First-principles data

PBE run on AuCu (100) surface (Pmmn), film thickness 7.0 Å (remark: doubtful: it includes the strain energy of another functional's geometry) finished: surface energy = 1.14 J/m2
PBE run on NaCl-type YS (001) surface, film thickness 8.3 Å finished: surface energy = 0.52 J/m2